Simulation summary

HSE06 run on vacant O site with 2 N occupying 2 adjacent O sites, near the amorphous Al₂O₃/amorphous InGaZnO₄ interface, 0.4 Å into the amorphous Al2O3 from interface 2 (remark: one site in one model; includes a wider rearrangement of the stack; a lower state of another sort isn't counted; an unsure charge correction; a lower structure may be missing; involves a charge at which two N have bonded as N2 or its anion; not checked against measurements) finished: passivation reaction energy (negative if exothermic) exchanging atoms with N2 molecules and O2 molecules (Fermi level at mid-gap of amorphous InGaZnO4) = 4.00 eV
r²SCAN run on vacant O site with 2 N occupying 2 adjacent O sites, near the amorphous HfO₂/amorphous SiO₂ interface, 1.2 Å into the amorphous HfO2 from interface 1 (remark: one site in one model; a nearby site is lower; a lower state of another sort isn't counted; a lower structure may be missing; not checked against measurements) finished: passivation reaction energy (negative if exothermic) exchanging atoms with N2 molecules and O2 molecules (Fermi level at mid-gap of amorphous HfO2) = 6.67 eV